[r²SCAN] Ti_Ru at the Σ3 (112)[1-10] STGB in CsCl-type RuAl, X_Ru substitutional at the GB, distance to GB plane 1.3 Å, one X atom per 0.87 nm² (remark: not checked against measurements; the host has moments that may be an artifact): segregation energy from a substitutional site in bulk RuAl (negative if bound) = -0.82 eV